Computed values

Within HSE03+SOC, BiNi [Cmcm, #63] is found to have a density of states within about 0.2 eV of the Fermi level of 0.488 states/eV per atom and a mean Fermi velocity of 6.066 10⁵ m/s.
Ag4BaS4Se4Sn2Sr [P2, #3] was studied in M06-2X, where its calculated band gap equals 3.66 eV.
A neutral Bi vacancy in YBiO2F2 [P-4m2] (24-atom cell, from the pure elements) was studied in vdW-DF2 (remark: doubtful: it includes the strain energy of another functional's geometry), where its formation energy equals 4.66 eV.
The (1 0 0) surface of ordered Ba0.5Ca0.5Te2 [P4/nbm, #125] (film 3.4 angstroms in thickness) was studied in PBEsol, where its calculated band gap equals 0.82 eV.
Phosphorus substituting for oxygen (4-fold site) in perovskite LaLuO3 (substituted fraction x = 1/24) was studied in HSE06, where its lattice constant a equals 5.972 Å, its lattice constant b equals 8.722 Å, its lattice constant c equals 5.837 Å, its mean distance from the doped site to its 4 nearest neighbours equals 2.685 Å and its change in volume per atom equals 3.588 %.
The (1 0 0) surface of CuSn4 [P4/nbm, #125] (film 9.4 angstroms in thickness) was studied in LDA, where its work function equals 4.53 eV.
Within r²SCAN, arsenic substituting for germanium (site 6 of 9) in ordered Ge0.5625Si0.4375 [P3m1, #156] (substituted fraction x = 1/27) is found to have a substitution energy of 0.61 eV.
BiBrMnS2 [C2/m, #12] was studied in HSE06 (remark: not the ground state), where its shortest distance between two atoms equals 2.547 Å.
A neutral indium antisite on the gallium site (site 2 of 3) in Ga5InP6 [Pmm2, #25] (24-atom host supercell) was studied in r²SCAN0, where its calculated widest gap near the Fermi level equals 2.957 eV and its calculated gap between filled and empty levels equals 2.957 eV.
A neutral manganese antisite on the zirconium site in Mn4NbZr [F-43m, #216] (pure-element reservoirs, 24-atom supercell) was studied in r²SCAN+rVV10, where its formation energy equals 1.06 eV.
Within r²SCAN, Hf3Sc3Rh4In6 [Amm2] is found to have a mean distance from Sc to its 12 nearest neighbours of 3.037 Å.
Cd4HgS3Se2 [R3m] was studied in Stillinger-Weber (force field), where its lowest optical phonon at the zone centre (negative if imaginary) equals 40.56 cm⁻¹.
Within HISS, the (0 1 0) surface of CuHgIS [Pna2_1, #33] (film 8.3 angstroms in thickness) is found to have an ionization potential of 6.34 eV.
The (0 1 0) surface of B2Ir3 [Fdd2, #43] (film 12.0 angstroms in thickness) was studied in r²SCAN, where its calculated band gap equals 0.00 eV.
Within TASK, an ultrathin sheet of Ga5InS4Se2 [Cm, #8] (N = 2 layers) (remark: doubtful) is found to have an ionization potential of 6.29 eV.
The (1 0 0) surface of Ni6Se2Sn [I4mm, #107] (film 7.3 angstroms in thickness) was studied in r²SCAN, where its calculated band gap equals 0.00 eV.
The (11-20) surface of F6MgPb [R-3, #148] (film 13.3 angstroms in thickness) was studied in r²SCAN, where its electron affinity equals 6.41 eV.
An ultrathin sheet of Cl6Na2Pd [R-3, #148] (1-layer) was studied in PBEsol, where its electron affinity equals 5.85 eV.
Within HSE06+D3(BJ), 1T-CS2Ta2 [P-3m1, #164] (remark: doubtful: it includes the strain energy of another functional's geometry) is found to have a formation energy of -1.14 eV/atom.
In experiments on Fe2O3 (α, corundum, R-3c), the ordered moment is 5 μB (for Fe). Fe2O3 [R-3c, #167] was studied in PBEsol, where its density of states within about 0.4 eV of the Fermi level equals 0.766 states/eV per atom, its spin polarisation near the Fermi level equals -77.12 % and its largest spin moment on one atom equals 0.939 μB.
The (010) surface of Mg2CdS2Se [Cmc21] (7.1 Å film) was studied in MS0, where its calculated smallest direct gap equals 3.165 eV.
Within r²SCAN, oxygen substituting for nitrogen (next to 4 Sc and 2 Ti) in N3Sc2Ti2 [P-1, #2] (substituted fraction x = 1/15) is found to have a lattice constant a of 3.122 Å, a lattice constant b of 5.280 Å, a lattice constant c of 5.489 Å, a mean distance from the doped site to its 6 nearest neighbours of 2.217 Å and a change in volume per atom of -0.222 %.
Within HSE06, the (1 0 0) surface of GeSc2Te4 [I-4m2, #119] (film 5.8 angstroms in thickness) is found to have an electron affinity of 3.84 eV.
Bromine substituting for chlorine in CaClO2Y [C2/m, #12] (substituted fraction x = 1/6) was studied in GW (G₀W₀@r²SCAN), where its calculated widest gap near the Fermi level equals 5.734 eV and its calculated gap between filled and empty levels equals 5.734 eV.